CuInP4 (F222), (311) surface
functional: r2SCAN
surface formation energy: 0.62 J m⁻²

TaMo3(2 1 4) surface (P4/nmm)
functional: r2SCAN
surface formation energy: 3.23 J m⁻²

PtAu4(2 3 1) surface (I4/m)
functional: r2SCAN
surface formation energy: 1.10 J m⁻²

CuPS(10-10) surface (P3_1)
functional: r²SCAN+rVV10
surface formation energy: 0.65 J m⁻²

potassium cuprate(III) (Cmcm), (0 1 0) slab
functional: r²SCAN+U
surface formation energy: 0.38 J m⁻²

CaPb3Te4(3 1 0) surface (Pm-3m)
functional: r²SCAN+rVV10
surface formation energy: 0.45 J m⁻²

GaZr2TaO8(1 1 0) surface (P-1)
functional: r2SCAN
remark: perhaps lowered by a distortion
surface formation energy: 1.03 J m⁻²

VCr3Si(20-25) surface (R3m)
functional: r2SCAN
remark: may be polar
surface formation energy: 2.51 J m⁻²

SrLu2O4 (Cmcm), (001) surface
functional: r2SCAN
surface formation energy: 1.25 J m⁻²

Sc2Ru3In(10-11) surface (P-3m1)
functional: r2SCAN
surface formation energy: 1.95 J m⁻²

CaPd5(20-21) surface (P6/mmm)
functional: r2SCAN
surface formation energy: 1.41 J m⁻²

Ge3Te2Se (P3m1), (01-13) surface
functional: r2SCAN
surface formation energy: 0.22 J m⁻²